First-principles data

h-BN-like ZnO with 33.3% Mg substitution on the cation sublattice, layers constrained to be planar, epitaxially strained to the (0001) plane of the wurtzite phase at 0% biaxial strain, single Zn32Mg16O48 SQS | r2SCAN (remark: not checked against measurements) | a lattice parameter 3.247 angstrom | unit-cell dimension along the c axis 4.716 angstrom
CaTiO3 (perovskite, 8 f.u. cell, 1 La in place of Ca, 1 N in place of O), most stable configuration found, fully relaxed, P1 symmetry, pseudocubic a ≤ b ≤ c | PBEsol (remark: not checked against measurements) | unit cell parameter a 3.809 angstrom | cell parameter along the b axis 3.821 angstrom | length of lattice vector c 3.843 angstrom | V per formula unit 55.93 Å^3 | average inter-octahedral bond angle at the shared anions 154.6 ° | greatest deviation of any interaxial angle from 90° 0.8 °
layered hexagonal (held flat) Al0.75Sc0.25N with Zn on 6.25% of the cation sites and compensating vacancies on 2.08% of the N sites, stress-free, one quasi-random Al33Sc12Zn3N47 cell | r²SCAN+rVV10 (remark: not checked against measurements) | a lattice parameter 3.419 angstrom | unit-cell dimension along the c axis 4.241 angstrom
tetragonal WSi2 [No. 139], C11b phase, hydrostatic pressure fixed at −2 GPa | RPBE | unit-cell parameter a 3.252 angstrom | length of lattice vector c 7.912 angstrom; vs measured: WSi2 (MoSi2 type, I4/mmm) at ambient pressure: a = 3.21 Å
zinc- and hafnium-codoped wurtzite AlN, with 16.7% and 16.7% of cation sites occupied, respectively, fully relaxed, single Al32Zn8Hf8N48 SQS | r²SCAN+rVV10 (remark: not checked against measurements) | a lattice parameter 3.214 angstrom | unit-cell dimension along the c axis 5.054 angstrom
layered hexagonal (held flat) Zn0.67Mg0.33O with Ga on 12.5% of the cation sites and compensating vacancies on 6.25% of the cation sites, stress-free, one quasi-random Zn23Mg16Ga6O48 cell | PBEsol (remark: not checked against measurements) | a lattice parameter 3.441 angstrom | unit-cell dimension along the c axis 4.322 angstrom
zinc blende GaN with Mg on 4.17% of the cation sites and Ti on 4.17% of the cation sites, stress-free, one quasi-random Ga44Mg2Ti2N48 cell | r²SCAN+rVV10 (remark: not checked against measurements) | a lattice parameter 4.502 angstrom
orthorhombic YPt2Si [No. 62], a > b > c setting | r2SCAN | unit-cell parameter a 7.317 angstrom | unit-cell edge length b 6.924 angstrom | length of lattice vector c 5.509 angstrom
cation-deficient wurtzite AlN with 2.08% of cation sites vacant to compensate O on 6.25% of anion sites, supercell of Al47N45O3, σ_ij = 0 for all components | LDA (remark: not checked against measurements) | a lattice parameter 3.089 angstrom | unit-cell dimension along the c axis 4.934 angstrom
polar o-HfO2 with 6.25% of the cations replaced by Sr and 3.12% of the O sites left vacant as compensation, (111) film, -2% biaxial strain, one Hf30Sr2O62 SQS | LDA (remark: not checked against measurements) | a lattice parameter 5.169 angstrom | unit-cell edge b 4.955 angstrom | unit-cell dimension along the c axis 5.027 angstrom
MgO:Ca (rock salt, 4 Ca_Mg in 16 f.u.), single SQS, zero stress, space group P1, pseudocubic axes with a ≤ b ≤ c | PBEsol (remark: not checked against measurements) | unit cell parameter a 4.361 angstrom | cell parameter along the b axis 4.361 angstrom | length of lattice vector c 4.395 angstrom | V per formula unit 20.89 Å^3 | greatest deviation of any interaxial angle from 90° 0.2 °
GaN:Zr with compensating cation vacancies, layered hexagonal with the layers fixed flat, cation-site fractions 18.8% Zr and 6.25% vacant, fully relaxed, single Ga36Zr9N48 SQS | LDA (remark: not checked against measurements) | a lattice parameter 3.352 angstrom | unit-cell dimension along the c axis 4.679 angstrom